Computed values

compound & space group & method & result \\
\hline
L12 MnNi₃ & - & DFT-r2SCAN & near-Fermi-level density of states (DOS, window half-width ≈ 0.4 eV) 0.648 states/eV per atom; spin polarisation in the vicinity of the Fermi level -29.74 %; Voigt–Reuss–Hill shear modulus 95.98 GPa; E_VRH 245.8 GPa; elastic constant C11 257.4 GPa; elastic constant C12 150.8 GPa \\
rhombohedral AuCa₄Pd₂ & No. 166 & DFT-PBEsol & near-Fermi-level density of states (DOS, window half-width ≈ 0.4 eV) 0.511 states/eV per atom \\